Simulation summary

| crystal | case | theory | remark | result |
|---|---|---|---|---|
| Si3N4(0001) (β phase, NH2: 6.0 nm⁻², NH: 6.0 nm⁻²) | surface N atom (bonded to H and Si, and to Si of the adsorbate; accepting an H bond from N, donating an H bond to N; 0.1 Å above the adsorbate-free surface's top heavy atom) beside the adsorbed product of the step N-H* + SiH(NMe2)3 → N-Si(NMe2)3* + H2, surface coverage 0.67 nm⁻² | r2SCAN ΔSCF on r2SCAN+rVV10 geometries | its lab check passed, but had no case like this; the product may have lower forms | N 1s core-level binding energy (CLBE, from the surface's pre-adsorption vacuum level, aligned to one measured peak) 401.24 eV; ΔBE(N 1s) vs. the substrate peak 0.82 eV; initial-state component of the N 1s binding energy shift with respect to the substrate line 0.47 eV; N 1s core-level shift from the substrate line (final-state part only) 0.35 eV |
| clean TiN(100) | N atom (bonded to H, and to Ti of the surface) of intact adsorbed NH, surface coverage 0.86 nm⁻² | RPBE ΔSCF on r2SCAN+rVV10 geometries | its lab check passed, but had no case like this; a bond of the surface opens | N 1s BE (vs. EF, one-point calibration to experiment) 395.94 eV; ΔBE(N 1s) vs. the substrate peak -1.28 eV |
| Si(100)-2×1 surface saturated with H–Si–Si–NH2 dimers, all oriented the same way within a row | surface N atom (bonded to 2 H and Si, and to Si of the adsorbate; donating an H bond to I, donating an H bond to N; level with the adsorbate-free surface's top heavy atom) beside reacted SiH2I2 (split into H2ISi (on N) and I (with no bond to the surface)), surface coverage 0.85 nm⁻² | PBEsol ΔSCF on r2SCAN+rVV10 geometries | its lab check passed, but had no case like this; other products may be lower | N 1s core-level binding energy (CLBE, from the surface's pre-adsorption vacuum level, aligned to one measured peak) 403.86 eV |
| clean InAs(110) | N atom (in C6H14N; bonded to 2 C, and to In of the surface) of the adsorbed product of the step SiH3(NiPr2) → SiH3* + NiPr2*, surface coverage 0.64 nm⁻² | PBEsol ΔSCF on r2SCAN+rVV10 geometries | its lab check passed, but had no case like this; the product may have lower forms | N 1s core-level binding energy (CLBE, from the surface's pre-adsorption vacuum level, aligned to one measured peak) 401.48 eV |
| aminated monoclinic HfO2(001) slab with 3.8 NH2 and 3.8 OH per nm², both in bridge sites | surface N atom (bonded to 3 H and Hf; 1.0 Å above the adsorbate-free surface's top heavy atom) beside reacted H2O (split into OH (on Hf) and H (on N)), surface coverage 0.95 nm⁻² | PBEsol ΔSCF on r2SCAN+rVV10 geometries | its lab check passed, but had no case like this; the surface is metastable, as it has a lower form; other products may be lower | N 1s core-level binding energy (CLBE, from the surface's pre-adsorption vacuum level, aligned to one measured peak) 405.00 eV |
| θ-TaN(0001), with a full layer of NH in the places of the next N | surface N atom (bonded to 3 Ta, and to Ta of the adsorbate; 0.2 Å above the adsorbate-free surface's top heavy atom) beside the adsorbed product of the step N-TaCl4* + NH2 → N-TaCl3(NH2)* + Cl (earlier: TaCl5 binds at N-H and loses Cl as HCl), coverage 1.12 per nm² | r2SCAN ΔSCF on r2SCAN+rVV10 geometries | its lab check passed, but had no case like this; an idealized termination; the slab is probably too thin, so it may be 0.4 eV off; the product may have lower forms | N 1s BE (vs. EF, one-point calibration to experiment) 396.57 eV; ΔBE(N 1s) vs. the substrate peak -1.33 eV; initial-state component of the N 1s binding energy shift with respect to the substrate line -1.31 eV; N 1s core-level shift from the substrate line (final-state part only) -0.02 eV |
| hydroxylated α-cristobalite SiO2(101) (single silanols, 4.9 OH/nm²) | N atom (in C5H15N2O3Sn; bonded to 2 C and Sn; accepting an H bond from O; one of 2 alike) of the adsorbed product of the step O-SnMe(NMe2)2* + O3 → O-Sn(NMe2)2(OOOMe)* (earlier: SnMe(NMe2)3 binds at O-H and loses NMe2 as HNMe2), surface coverage 0.61 nm⁻² | HSE06 ΔSCF on r2SCAN+rVV10 geometries | its lab check passed, but had no case like this; the product may have lower forms | N 1s core-level binding energy (CLBE, from the surface's pre-adsorption vacuum level, aligned to one measured peak) 404.68 eV |
| clean Au(111) | N atom (in C2H6N; bonded to 2 C, and to 2 Au of the surface) of the adsorbed product of the step SiMe3(NMe2) → SiMe3* + NMe2*, surface coverage 0.86 nm⁻² | PBEsol ΔSCF on r2SCAN+rVV10 geometries | its lab check passed, but had no case like this; the real surface's full reconstruction is left out; the product may have lower forms | N 1s BE (vs. EF, one-point calibration to experiment) 397.64 eV |